With PBEsol, we obtain for In4Al2P5As in P3m1 an average electron effective mass of 0.08 mₑ. With HSE06, we obtain for LaSiO in R-3m a calculated minimum direct band gap of 1.234 eV, a m$_h$* (harmonic average over directions) of 1.267 mₑ and a median photon energy hν for optical transitions of 3.963 eV. With SevenNet-l3i5 (machine-learned potential), we obtain for In$_3$GaAl$_2$As$_6$ in Cm ((001) plane strained biaxially by +2.4%) an E$_{strain}$ of 8.393 meV per atom and a mean in-plane stress (negative in compression) of 2.079 GPa. Calculations on Sr$_2$BiI in R$\bar{3}$m with r²SCAN yield an average volume per atom of 41.4 Å^3/atom. With HSE06, we obtain for Ba$_4$BiO$_6$ in R$\bar{3}$c ((10$\bar{1}$0) plane strained biaxially by -1.2%) a calculated E$_g$ of 0.00 eV. With r²SCAN, we obtain for a free-standing 2D crystal of Au$_3$Ga$_3$Se$_4$Te$_2$ a heat of formation of -0.27 eV atom⁻¹. Calculations on YAuPb in P63/mmc with SevenNet-0 (machine-learned potential) (remark: doubtful: it relaxed to a cell whose proportions differ from the given one's by over 8%) yield an elastic stiffness c44 of 18.57 GPa, a ν (Hill average) of 0.389, a polycrystalline P-wave velocity of 2.887 km s⁻¹, a speed of sound (shear waves, polycrystal) of 1.231 km s⁻¹ and a Debye temperature (elastic) of 143.3 K. With HSE06+BSE, we obtain for CdAlF$_5$ in Immm a lowest direct exciton binding energy of 1.836 eV, a lowest bright exciton energy of 5.739 eV, an onset of the high-absorption region (α ≥ 10/μm) of 5.601 eV, a R at 589 nm of 3.443 % and a refractive index at 589 nm of 1.456. Calculations on Ti$_3$Pd$_2$PtIn$_3$ in P$\bar{6}$2m (uniaxial [0001] strain of +3.6%, laterally clamped) with PBEsol+DMFT yield a largest paramagnetic-state d-shell local moment at long times of 0.458 μ_B, a largest instantaneous d-shell magnetic moment of 1.687 μ_B and a quasiparticle mass renormalization of 1.488. With r²SCAN, we obtain for Fe$_5$Sn$_2$Si in Cmmm (uniaxial [010] strain of +3%, laterally clamped) (remark: not the ground state; doubtful: it relaxed to a cell whose proportions differ from the given one's by over 8%) a magnetic moment of 1.22 μ_B/atom. Calculations on Mg$_2$BeCd$_3$Te$_6$ in P3m1 ((0001) plane strained biaxially by -1%) with HSE06 yield an out-of-plane strain normal to (0001) of 0.727 %. With PET-OMat-S (machine-learned potential), we obtain for CoAuCu2In8 in I4/mmm an elastic stiffness c44 of 23.85 GPa, a ν (Hill average) of 0.325, a polycrystalline P-wave velocity of 3.308 km s⁻¹, a speed of sound (shear waves, polycrystal) of 1.684 km s⁻¹ and a Debye temperature (elastic) of 200.8 K.